- clean (110) surface of tantalum, surface Ta atom (bonded to H and 10 Ta, and to Ge of the adsorbate; 0.1 Å above the adsorbate-free surface's top heavy atom; one of 2 alike) beside reacted GeH4 (split into GeH (on Ta) and 3 × H (on Ta)), 0.81 nm⁻² coverage: PBEsol ΔSCF on r2SCAN+rVV10 geometries (remark: its lab check passed, but had no case like this; other products may be lower) core-level Ta 4f7/2 binding energy (from the Fermi level, calibrated to one measured line) 21.89 eV, core-level Ta 4f7/2 binding-energy shift (relative to the substrate's own line) 0.32 eV